amorphous Si3N4 with 4.3 NH2 and 4.3 NH per nm², reaction N-[C2H6ClSi]* + HfCl4 → N-HfCl3* + [C2H6ClSi]Cl at a full inhibitor layer of dichlorodimethylsilane (bound by SiMe2Cl2 + H* → SiC2H6Cl* + HCl; 2.6 per nm²), less one molecule per cell,, 1.16 nm² cell, gas at 10 Pa / transition-state theory on HSE06-D3(BJ)//r2SCAN+rVV10 (remark: not checked against measurements; an unconfirmed saddle; its edge-sharing tetrahedra may be unusually reactive; one patch of a glass that a learned potential made; the slab has a lower form; with estimated vibrations) / log10 of the site-normalised net rate (s⁻¹) at 150 °C, parallel reactions not considered: -29.1 / log10 of the site-normalised net rate (s⁻¹) at 250 °C, parallel reactions not considered: -21.1 / log10 of the site-normalised net rate (s⁻¹) at 350 °C, parallel reactions not considered: -15.6
one Ru-for-Si substitution 2.5 Å deep in tetragonal WSi₂(112) with Si termination / r2SCAN+rVV10 on rescaled rev-vdW-DF2 geometries (remark: the same calculation in rev-vdW-DF2 missed its lab check on pure metals) / E_sub (Ru replacing Si, solid Ru and Si as references): 1.98 eV / segregation energy ΔE_seg referenced to a like site 4.4 Å beneath the surface (negative values favour this site): -0.61 eV
SiO₂ (amorphous, 4.1 surface OH per nm²), C atom (in C8H18N2W; bonded to N and 3 C; one of 2 alike) of the adsorbed product of the step O-H* + O-W(NtBu)2(NMe2)* → (O)2W(NtBu)2* + HNMe2 (earlier: W(NtBu)2(NMe2)2 binds at O-H and loses NMe2 as HNMe2), θ = 0.69 nm⁻² / HSE06 ΔSCF on r2SCAN+rVV10 geometries (remark: not checked against measurements; one small patch, and a learned potential made the glass; the surface is metastable, as it has a lower form; the product may have lower forms) / core-level C 1s binding-energy shift (relative to C bonded to N and 3 C in gaseous W(NtBu)2(NMe2)2): 0.04 eV
gas-phase dissociative electron attachment e⁻ + Ni(CO)3(thf) → Ni(CO)2(thf)⁻ (as loosely held pieces) + CO, thf: tetrahydrofuran / B2GP-PLYP-D3(BJ)//ωB97X-D3(BJ) (remark: not checked against measurements; the double hybrid and the other functionals disagree; spin-contaminated) / thermodynamic energy threshold E_thr at 0 K: 3.53 eV
TlCu6S4 [I4/mmm], r2SCAN structure / r2SCAN with spin–orbit coupling / ballistic conductance per unit area across the (001) plane: 0.0944 ×10¹⁵ S/m² / ballistic conductance per unit area across the (100) plane: 0.265 ×10¹⁵ S/m² / ballistic conductance per unit area across the (110) plane: 0.233 ×10¹⁵ S/m² / ballistic conductance per unit area across the (101) plane: 0.262 ×10¹⁵ S/m² / ballistic conductance per unit area across the (111) plane: 0.232 ×10¹⁵ S/m²
Al₂O₃ (amorphous, 7.2 surface F per nm²), surface F atom (bonded to Al; accepting an H bond from O; 0.4 Å above the adsorbate-free surface's top heavy atom) beside intact adsorbed H2O, θ = 0.90 nm⁻² / PBEsol ΔSCF on r2SCAN+rVV10 geometries (remark: its lab check passed, but had no case like this; one small patch, and a learned potential made the glass; the surface is metastable, as it has a lower form; a bond of the surface opens) / fluorine 1s ionisation energy referred to the adsorbate-free surface's vacuum level after calibration against a single measured line: 691.61 eV
pristine W(110), reaction [C5H7O2]* + Mo(PhEt)2 → [C5H7O2]Mo(PhEt)* + PhEt (Mo(PhEt)2 = bis(ethylbenzene)molybdenum) at a full inhibitor layer of acetylacetone (enol) (bound by Hacac → C5H7O2* + ½ H2; 2.7 per nm²), 10 Pa gas pressure, 1.48 nm² cell / transition-state theory on rev-vdW-DF2//r2SCAN+rVV10 (remark: not checked against measurements; from a constrained structure, not a true saddle; the constraint may raise the top; with estimated vibrations) / lg(k/s⁻¹) for the reaction starting from the adsorbed state, 250 °C: -21.0
a-InGaZnO (In:Ga:Zn = 2:1:1), O atom (bonded to 3 Ga; 3.35 Å from the defect) at an O vacancy (charge 0; the missing O was bonded to 2 In, 1 Ga and 1 Zn; nearest metals Ga at 1.7 Å, In at 2.0 Å, In at 2.2 Å, Zn at 2.2 Å and Zn at 3.1 Å) / r²SCAN (remark: such values missed their lab check; a learned potential made the glass; it may ionize in a larger cell) / C_Q(¹⁷O): 4.36 MHz / EFG tensor asymmetry: 0.73
a-InGaZnO₄ (low density, 5.53 g/cc), O atom (bonded to 1 In, 1 Ga and 2 Zn; 2.47 Å from the defect) at an O vacancy holding two H (charge 0; as two H on metals; the missing O was bonded to 4 In; nearest metals In at 2.1 Å, In at 2.3 Å, In at 2.3 Å, In at 2.5 Å and Zn at 3.5 Å) / r²SCAN (remark: not checked against measurements; a learned potential made the glass; the structure isn't a minimum in HSE06; with the core hole its sign may differ) / initial-state contribution to the O 1s binding energy shift from the average over O atoms in the defect-free film: 0.33 eV / ΔE_B(O 1s, initial state) with respect to the same site in the defect-free cell: -0.07 eV
unpassivated a-HfO₂ slab without adsorbates, reaction [C4H9S]* + MoO2Cl2 → Cl* + [C4H9S]MoO2Cl at a full inhibitor layer of butanethiol (bound by BuSH → C4H9S* + H*; 0.8 per nm²), simulation cell cross-section 1.19 nm² / HSE06-D3(BJ)//r2SCAN+rVV10 (remark: not checked against measurements; an unconfirmed saddle; one patch of a glass that a learned potential made) / E_TS − E(separated reactants): -1.25 eV / activation barrier relative to the adsorbed state: 1.39 eV
amorphous MoO3 with 4.1 OH per nm² (a model of molybdenum's native oxide), reaction O-H* + HfCp2Cl2 → O-Hf(C5H5)Cl2* + CpH (HfCp2Cl2 = dichlorobis(cyclopentadienyl)hafnium), 1.46 nm² cell, gas at 10 Pa / transition-state theory on HSE06-D3(BJ)//r2SCAN+rVV10 (remark: r2SCAN+rVV10 missed its lab check on sticking probabilities; an upper limit; from a constrained structure, not a true saddle; one patch of a glass that a learned potential made; with estimated vibrations) / lg(k/s⁻¹) for the reaction starting from the adsorbed state, 250 °C: 1.2
Co(CO)(NO)(PH₃) → Co(CO)(PH₃) + NO (gas phase) / CCSD(T)//ωB97X-D3(BJ) (remark: not checked against measurements; some of this molecule's thresholds have a large triples correction) / bond dissociation energy (BDE) at 0 K: 1.85 eV
a-InGaZnO (In:Ga:Zn = 1:3:2), O atom (bonded to 1 In and 2 Zn at 1.88 to 2.12 Å), pristine, quenched model 2 / r²SCAN (remark: such values missed their lab check; a learned potential made the glass) / C_Q(¹⁷O): 6.01 MHz / EFG tensor asymmetry: 0.45
amorphous In-Zn mixed oxide with a molar In-to-Zn ratio of 1:1, O atom (bonded to 2 In and 2 Zn; 2.93 Å from the defect) at an O vacancy (charge +2; the missing O was bonded to 3 In; nearest metals In at 1.9 Å, In at 2.1 Å, In at 2.6 Å, Zn at 2.9 Å and Zn at 3.3 Å) / LAK on r2SCAN geometries (remark: such values missed their lab check; a learned potential made the glass; the sign means little, as η is near 1) / C_Q(¹⁷O): -1.71 MHz
gas-phase reaction CFCl3 → CCl3 + F / a collision-limit estimate on ωB97M-V//PBE0-D3(BJ) (remark: not checked against measurements) / log10 of an upper bound on the high-pressure rate constant in s⁻¹ at 200 °C: -30.9 / log10 of an upper bound on the high-pressure rate constant in s⁻¹ at 300 °C: -22.4 / log10 of an upper bound on the high-pressure rate constant in s⁻¹ at 400 °C: -16.4
the gas-phase reaction W(CO)5(N2) → W(CO)4(N2) + CO / ωB97M-V//PBE0-D3(BJ) (remark: this method missed its lab check) / BDE_298: 179.1 kJ/mol / Gibbs free energy change of the reaction at 298 K and 1 bar: 130 kJ/mol / Gibbs free energy change of the reaction at 500 K and 1 bar: 95 kJ/mol / Gibbs free energy change of the reaction at 700 K and 1 bar: 61 kJ/mol
O adatom on the Ir(111) surface with an initial O areal density of 5.0 nm⁻², cell cross-section 1.61 nm^2 / optB88-vdW//rev-vdW-DF2 (remark: the same calculation in rev-vdW-DF2 missed its lab check on clean surfaces; the clean surface's cell may differ in width) / weakening of adsorption relative to the clean surface (positive if weaker): 0.33 eV
the reaction AlBr* → Al* + Br* on Al-terminated γ-TiAl(110) / r2SCAN+rVV10//rev-vdW-DF2 (remark: this method puts whole depositions too far uphill; the slab's lower magnetic state isn't used) / reaction energy E_rxn, non-interacting separate adsorbates: 0.95 eV
wurtzite GaN with Zn on 12.5% of the cation sites and compensating vacancies on 4.17% of the N sites, stress-free, one quasi-random Ga42Zn6N46 cell, single domain / r²SCAN (remark: the same calculation in r2SCAN+rVV10 missed its lab check) / d33: 3.0 pm/V / d31: -1.6 pm/V / d15: -3.5 pm/V / clamped-film piezoelectric coefficient d33,f along c: 2.15 pm/V
O-covered Al(111) at a coverage of 1.2 O atoms/nm², starting from the clean surface, reaction 1/2 O2(g) → O(surface), 0.83 nm^2 surface supercell / rev-vdW-DF2//r2SCAN+rVV10 (remark: r2SCAN+rVV10 missed its lab check) / average ΔE of reaction over the coverage range from zero to the present coverage: -4.39 eV
surface step Al(CH₃)₂Cl₂* + CoCl* → Al(CH₃)Cl₂* + Co(CH₃)Cl* on the Al/Co-terminated (110) face of CoAl / optB88-vdW//rev-vdW-DF2 (remark: this method puts whole depositions too far uphill; a bond is so stretched that an adsorbate may be little more than its pieces; a pose with a barely broken bond is lower; the program warned about an electronic state) / reaction energy E_rxn, non-interacting separate adsorbates: 0.42 eV
Ga₂O₃ in the amorphous phase, O atom (bonded to 3 Ga; 2.58 Å from the defect) at interstitial H (charge -1; as H on metal; nearest metals Ga at 1.7 Å, Ga at 1.8 Å, Ga at 2.6 Å, Ga at 3.2 Å and Ga at 3.4 Å) / LAK on r2SCAN geometries (remark: such values missed their lab check; a learned potential made the glass; usually not the lowest form at this charge) / C_Q(¹⁷O): 5.26 MHz
RuCl₄* + AlH₃* → AlH₃Cl* + RuCl₃* on RuAl(100) (Al termination) / r2SCAN+rVV10//rev-vdW-DF2 (remark: the same calculation in rev-vdW-DF2 missed its lab check) / transition-state energy relative to the separately adsorbed reactants: 0.67 eV
pristine NiAl (110) facet, surface Ni atom (bonded to H, 6 Al and 4 Ni; 0.1 Å below the adsorbate-free surface's top heavy atom; one of 2 alike) beside reacted H2Se (split into Se (on Al and Ni) and 2 × H (on Ni)), θ = 1.08 nm⁻² / PBEsol ΔSCF on r2SCAN+rVV10 geometries (remark: its lab check passed, but had no case like this; other products may be lower) / binding energy E_b of the nickel 2p3/2 level with respect to the Fermi energy after calibration to one experimental line: 852.72 eV / nickel 2p3/2 core-electron binding energy shift (ΔCEBE) from the same level in the substrate: -0.15 eV